Task: estimate the hybrid DFT (HSE06) result for Na5Cd4ReO10 (C2/m).
Answer: calculated energy band gap 2.3 eV

Q: What does DFT (r2SCAN) give for Ti6CuGa (P-4m2)?
A: The formation energy per atom is -0.2 eV atom⁻¹.